| formula | symmetry | system | method | result |
|---|---|---|---|---|
| AlAsIn2Sb2 | #156 | In-site Zn (ZnIn) (next to 1 As and 3 Sb), 1-in-8 replacement | PET-OMat-S (machine-learned potential) | substitutional energy 0.20 eV |
| K2La2O12Sn3Zr | #107 | - | SevenNet-0 (machine-learned potential) | formation enthalpy -2.41 eV atom⁻¹ |
| ZrTi3B8 | P6/mmm | - | PET-OMat-S (machine-learned potential) | G_VRH 232.9 GPa; Young's modulus (Voigt–Reuss–Hill average) 529.3 GPa; C11 597.5 GPa; C12 64.49 GPa; C13 117.0 GPa; C33 409.2 GPa |
| AlO3Y perovskite(100) | - | t_film = 10.7 Å | MACE-MPA-0 (machine-learned potential) | surface formation energy 1.30 J/m^2 |
| In5N2As3 | R3m | (11-20) surface, 4.0 Å film | DFT-PBEsol | IP 5.27 eV |
| Si5C3Sn2 | Cm | - | DFT-PBE | N(E) within ~0.4 eV of EF 0.257 states/eV per atom |
| Ba2Cl2PRb(11-20) | #187 | t_film = 4.5 Å | PBE0@PBE | calculated VBM–CBM gap 2.45 eV |
| BiGeTe2 | #166 | - | PET-OMAD-S (machine-learned potential) | volume per atom 28.7 Å^3/atom |